Computed values

| crystal | symmetry | method | incompressibility [GPa] |
|---|---|---|---|
| intermetallic Ta3WCu4Al4 | Cm, No. 8 | PBEsol | 191 |
| ZnHg2SSe2 | Cmc21 | Stillinger-Weber (force field) | 64 |
| Mo3Co | Pm-3n | r2SCAN | 254 |
| Sc3AgIn2 | P-3m1 | PET-OMat-S (machine-learned potential) | 70 |
| intermetallic RuRh2Pd | P4/mmm, No. 123 | PBEsol | 276 |
| Cu2CoBr4 (copper cobalt bromide) | I-42m, No. 121 | MACE-MPA-0 (machine-learned potential) | 18 |
| Ag2BiPSr2 | P3m1, No. 156 | PBEsol | 46 |
| Ba2SrCd6N6 (barium strontium cadmium nitride) | P-31m, No. 162 | PET-MAD-S 1.6 (machine-learned potential) | 91 |
| ordered CdS0.8Se0.2 | I-4, No. 82 | Stillinger-Weber (force field) | 59 |
| In3Ga3P2As4 | Pm | optPBE-vdW | 55 |
| BIn3NP3 | Cm, No. 8 | r2SCAN | 96 |
| AsO6PSc2 | R3m, No. 160 | PBEsol | 91 |
| BeZn3Se2S2 | Cmm2 | HSE06 | 73 |
| Al2As3Cd3GaSe3 | Cm, No. 8 | PET-OMat-S (machine-learned potential) | 52 |
| In2Ag4BiSb | Amm2 | PET-OMAD-S (machine-learned potential) | 67 |
| AsBiCa2O6 | Cmc21, No. 36 | r2SCAN | 73 |
| intermetallic Ag4Au2Cu | Immm, No. 71 | PET-OMat-S (machine-learned potential) | 105 |
| intermetallic Pd4Ag3 | Immm, No. 71 | PBEsol | 164 |
| intermetallic Mo2Mn2VCo | C2/m, No. 12 | PBEsol | 283 |
| Cd3S4Se2Zn3 | Cm, No. 8 | PBEsol | 64 |
| LiSrBi | P4/nmm | HSE06 | 32 |
| intermetallic Ta5TiFe2 | P-4m2, No. 115 | MACE-MPA-0 (machine-learned potential) | 145 |
| ScRhAu2 | I-4m2 | PET-OMat-S (machine-learned potential) | 144 |
| ordered Mg0.75Zn0.25O | Cmmm, No. 65 | PBEsol | 167 |